At the r2SCAN molecular dynamics level, the recoil ejection of O from the surface of bare bixbyite Y2O3(111) (10.19 eV O recoil perpendicular to and away from the surface, outermost site, 3 O–Y surface bonds, cell area 1.94 nm², 0 K, one run) shows an elevation of O relative to its starting height at an elapsed time of 55.73 fs of 3.54 Å and an elevation of O relative to its starting height at an elapsed time of 69.08 fs of 4.06 Å. At the r2SCAN+rVV10 level, the band of the skeletal bend at CH bonded to two C and Hf (mixed with the bend of CH bonded to two C and Hf; skeletal bend at Hf bonded to 11 C and O; the higher in wavenumber of 2 such; 4 modes per cell) at the reacting site after the step O-H* + HfCp2Me2 → O-Hf(C5H5)2Me* + CH4 on α-cristobalite SiO2(101) with 4.9 single silanols per nm² (1.6 nm² cell) (remark: not checked against measurements; the product may have lower forms) shows an integrated IR absorption intensity per cell, polarised along the surface normal of 7.0 km/mol. According to r²SCAN, CuI in F-43m, cubic (fully relaxed (111)[-1-12] shear deformation) has a Cauchy shear stress at 21% shear strain of 3.07 GPa, a Cauchy shear stress at 24.5% shear strain of 3.60 GPa, a Cauchy shear stress at 28% shear strain of 4.03 GPa, a Cauchy shear stress at 29.8% shear strain of 4.15 GPa and a Cauchy shear stress at 31.5% shear strain of 4.11 GPa. According to ωB97M-V/C-PCM//B3LYP-D4, the aqueous cleavage of the Si-Si bond of Si(OH)3-SiH2PH2 (a cluster model of phosphorus-doped silicon) by HF (3 added explicit waters, c(etchant) = 1 mol/L, along the associative path) (remark: this method missed its lab check) has a Gibbs free energy of the product complex relative to the separated reactants at 25 °C of -114.6 kJ/mol. At the r2SCAN with semicore states level, the 60 Ga atoms in amorphous ternary oxide containing gallium and zinc in a mole ratio of 5 to 1 (quenched, defect-free, sample ID 4) (remark: such values missed their lab check; a learned potential made the glass) shows an overall mean magnitude of the ⁷¹Ga NMR quadrupolar coupling C_Q of 17.8 MHz, a mean absolute ⁷¹Ga C_Q of the 31 GaO4 sites of 19.4 MHz and a mean absolute ⁷¹Ga C_Q of the 28 GaO5 sites of 16.5 MHz. At the RPBE on r2SCAN geometries level, Hf_i in amorphous W4N (initially placed in the largest voids and relaxed, averaged over sites) (remark: not checked against measurements; a learned potential made the glass; the glass settled further at some sites) shows a solution energy referenced to bulk Hf of -0.03 eV. At the r²SCAN level, Au substituting for Cu at the Σ5 (210)[001] symmetric tilt grain boundary in fcc Cu (one Au atom per 0.14 nm² of boundary, pulled along its normal at 0 K with the lateral lattice held, 30-site bicrystal 3.6 Å across at its narrowest with boundaries 12 Å apart, strain counted from the clean bicrystal's length) shows a distance between the Au-Cu neighbours that the load stretches most (at 0% strain) of 2.76 Å and a radius of the largest empty sphere between nuclei at 0% strain of 2.1 Å. At the ωB97M-V/SMD//B3LYP-D4 with no outer waters level, the equilibrium [Sn(H2O)5]²⁺ + C10H12N2O8⁴⁻ ⇌ [Sn(C10H12N2O8)]²⁻ + 5 H2O in aqueous solution (ligand, in any protonation state: ethylenediaminetetraacetate) (remark: this method missed its lab check; the method's mean absolute error on like measurements is 9.3 log units) shows a log K for binding at 25 °C of 46.3 and a ΔrG⦵(25 °C) of -264.1 kJ/mol. At the HSE06 on r2SCAN+rVV10 geometries level, a superlattice of alternating (110) layers of perovskite BaTiO3 and BaSnO3 (alternating layers 2 and 2 cation planes thick, mechanically free) (remark: not checked against measurements) shows an excess energy over a mechanical mixture of 0.5 perovskite BaTiO3 and 0.5 perovskite BaSnO3 of 1.1 meV per formula unit. According to r²SCAN, Fe on Ga's site next to Si on Ga's site in wurtzite GaN in P63mc (charge 0, C1 symmetry, local vibrational mode: the 6th highest of 8, in a phonon gap) has a fractional contribution of the defect's silicon atom to the kinetic energy of the mode of 0.42, a fraction of the mode's kinetic energy on one N atom 1.74 Å from the defect Si atom of 0.09, a KE(N)/KE(mode) for N at 1.79 Å from defect Si (maximum over 3 such atoms) of 0.09, a mode KE fraction on one nearby Ga of 0.07, a proportion of the vibrational mode's kinetic energy carried by an N neighbour 1.79 Å away from the Si of the defect (2nd greatest share of 3 such neighbours) of 0.06 and a kinetic energy distribution (KED) fraction for the 3rd most contributing of 3 N atoms located 1.79 Å from the defect Si of 0.05. At the r²SCAN level, B at the coincidence interface of Ru(0001) with N-terminated wurtzite AlN(000-1) (one solute atom per 0.76 nm², matched at 4:3 surface cells, rotated by 30°, AlN strained by 0.5% and 0.5%) (remark: not checked against measurements; an idealized interface, with no sites tried inside the AlN) shows a segregation energy at the most stable site, relative to an interstitial site in bulk Ru (negative = favorable segregation) of -0.84 eV. At the PBEsol (partly with r2SCAN force constants) + T-matrix level, Al on C's site in 3C-SiC in F-43m (charge +1, 2 unpaired electrons) (remark: not checked against measurements; the defect's scattering is probably a little low; a charged defect's resonance can depend on the cell's size; leaves out scattering by the defect's spin or reorientation; rough, as its electronic state depends on the k-points; sensitive to a small gap between the defect's levels) shows a lowest resonance frequency of phonon scattering from scattering phase shifts, sharp and broad resonances alike of 4.3 THz. At the HSE06 on r2SCAN geometries level, a Ga atom (bonded to 5 O; 3.26 Å from the defect) at interstitial H (charge -1; as H on metal; nearest metals Ga at 1.6 Å, Zn at 1.8 Å, Ga at 3.1 Å, In at 3.2 Å and Ga at 3.3 Å) in amorphous In-Ga-Zn oxide (In:Ga:Zn = 1:3:2) (remark: such values missed their lab check; a learned potential made the glass; usually not the lowest form at this charge; the sign means little, as η is near 1) shows a ⁷¹Ga QCC (C_Q) of -19.7 MHz. According to harmonic transition-state theory on r2SCAN+rVV10//rev-vdW-DF2, the elementary step HCOOH* → HCO* + OH* over Mo(321) in the presence of 3.0 preadsorbed (CH3)3CN species per nm² (lateral cell area: 1.67 nm²) (remark: the same calculation in rev-vdW-DF2 missed its lab check on clean surfaces' barriers; the layer rearranges into a lower form than its reference; the layer has a lower arrangement that the search missed; counts from the reactant's rearranged layer; the top may be too high, as its layer is in a higher form than the reactant's; the search may have missed a lower arrangement of the layer) has a log10(kf/s⁻¹) at 200 °C of 9.2, a log10(kf/s⁻¹) at 300 °C of 10.0 and a log10(kf/s⁻¹) at 400 °C of 10.5. At the ωB97M-V/SMD//B3LYP-D4 level, hydrolytic cleavage of the silicon–oxygen bond of the SiO2 model compound SiF3-OSiH3 by H2O in an aqueous medium (neat H₂O, associative path, 4 added explicit H₂O) (remark: this method missed its lab check; in ωB97M-V/SMD it lies below a neighboring minimum, so is no barrier from that side) shows a Gibbs free energy change from the isolated reactants to the second transition state (hydrogen transfer) at 25 °C of 10.3 kJ/mol. At the harmonic transition-state theory on rev-vdW-DF2 level, the reaction Ti(cyclo[CCHCHCHCH])(CH3)2(Cp)* → Ti(CH3)2(Cp)* + cyclo[CCHCHCHCH]* on Si-terminated TiSi(210) (axes b < c < a) (remark: this method missed its lab check on barriers) shows a 300 °C reverse rate constant per site at unit coverages, log10(k/s⁻¹) of -1.6. According to r2SCAN+rVV10, polar orthorhombic (Pca21) Hf0.75Zr0.25O2 with Gd on 6.25% of the cation sites and compensating vacancies on 1.56% of the O sites (stress-free, one quasi-random Hf23Zr7Gd2O63 cell, uniform polarization reversal through the tetragonal structure) (remark: the tetragonal structure is distorted; 4f levels left out) has a cell volume per cation at the saddle point of 33.75 Å³ and a calculated energy band gap (at the transition state) of 4.36 eV. At the r2SCAN ΔSCF on r2SCAN+rVV10 geometries level, a C atom (bonded to 2 O and C) of intact adsorbed acetic acid on fluorinated monoclinic HfO2(001) surface with 7.6 bridging F atoms per nm² (adsorption density 0.95 nm⁻²) (remark: not checked against measurements; one of several forms of this termination; the surface is metastable, as it has a lower form; less sure, as electrons probably drifted into a level that the hole pulls down) shows a C 1s binding energy minus that of C bonded to 2 O and C in gaseous AcOH of 0.01 eV and a C 1s final-state shift vs. C with 2 O and one C as nearest neighbors in AcOH vapor of -1.61 eV. According to r²SCAN, migration of the Na interstitial in Mo2N in I41/amd, tetragonal has a net Bader charge of the Na atom in the transition state of 0.64 e, a local magnetic moment on Na in the transition state of 0 μB, a defect relaxation volume in the saddle-point configuration of 17.4 Å³, a d_min(Na-Mo) at the TS of 2.28 Å and a d_min(Na-N) at the TS of 2.35 Å. At the HSE06 level, Ce at the In position (Ce_{In}) in Al7InN8 in Cm, monoclinic (ordered structure, atoms exchanged with the bulk elements) (remark: a hybrid suits this metal reservoir poorly; not checked against measurements) shows a defect formation energy at mid-gap of -1.64 eV, a q minimizing the formation energy E_f(q) at EF = Eg/2 above the VBM of 1 e, a charge-state +1 formation energy (EF at the VB maximum) of -3.91 eV and a charge-state 0 formation energy (EF at the VB maximum) of -1.28 eV. At the transition-state theory with Eckart tunneling on ωB97M-V//ωB97X-D3(BJ) level, the gas-phase abstraction Cu(P(CH3)3)(acac) + H → Cu(CH3C(O)CHC(CH2)O)(P(CH3)3) + H2 (acac: acetylacetonate) (remark: not checked against measurements) shows a log10 of the bimolecular rate constant in cm³/(molecule·s) at 100 °C (high-pressure limit) of -14.6, a log10 of the bimolecular rate constant in cm³/(molecule·s) at 200 °C (high-pressure limit) of -13.8, a log10 of the bimolecular rate constant in cm³/(molecule·s) at 300 °C (high-pressure limit) of -13.3 and a log10 of the bimolecular rate constant in cm³/(molecule·s) at 400 °C (high-pressure limit) of -12.8. According to transition-state theory on r2SCAN+rVV10, the reaction HCl(g) → Cl* + H* (dissociative adsorption) at the two atoms of one dimer (bare As and bare As) on clean InAs(001)-β2(2×4) (one of the top dimers, in-plane cell area 2.96 nm²) (remark: this method missed its lab check on barriers) has a log₁₀ of the rate of crossing the barrier from the gas, per free site, in s⁻¹, at p = 1 Torr and T = 400 °C of -2.0, a log₁₀ of the rate of crossing the barrier from the gas, per free site, in s⁻¹, at p = 1 Torr and T = 550 °C of -1.0, a log₁₀ of the rate of crossing the barrier from the gas, per free site, in s⁻¹, at p = 1 Torr and T = 700 °C of -0.3, a log10 of the rate constant in s⁻¹ from the adsorbed state at 400 °C of 4.6, a log10 of the rate constant in s⁻¹ from the adsorbed state at 550 °C of 6.0 and a log10 of the rate constant in s⁻¹ from the adsorbed state at 700 °C of 6.9. At the transition-state theory on rev-vdW-DF2//r2SCAN+rVV10 level, the etch step CHF3(g) → CHF2 (on 1 S) + F (on 1 Zn) (CHF3 breaking its C-F bond) on bare zinc-blende ZnS(110) (1.22 nm² cell) (remark: not checked against measurements) shows a log10 of the rate per vacant site in s⁻¹ for barrier crossing from the gas phase, 1 Torr and 25 °C of -21.0, a log10 of the rate per vacant site in s⁻¹ for barrier crossing from the gas phase, 1 Torr and 250 °C of -11.2, a log10 of the rate per vacant site in s⁻¹ for barrier crossing from the gas phase, 1 Torr and 600 °C of -5.8, a log10 of the rate constant (s⁻¹) from the adsorbed state at 25 °C of -14.1 and a log10 of the rate constant (s⁻¹) from the adsorbed state at 250 °C of -3.0. According to HISS + transition-state theory with a kT/h prefactor, an O vacancy near the interface of SiO2 on the polar faces of GaN (1.1 Å into the amorphous SiO2 from interface 2, the N face, (000-1), of GaN against SiO2, total charge 0, reaction: Si-Si + H2O → Si-OH + H-Si) (remark: one path at one site in one model; the bonds that change differ from those named; not checked against measurements) has a log10 of the ZPE-corrected forward rate constant in s⁻¹ at 125 °C of -13.9, a log10 of the ZPE-corrected forward rate constant in s⁻¹ at 400 °C of -2.7, a log10 of the ZPE-corrected reverse rate constant in s⁻¹ at 125 °C of -11.2 and a log10 of the ZPE-corrected reverse rate constant in s⁻¹ at 400 °C of -1.1.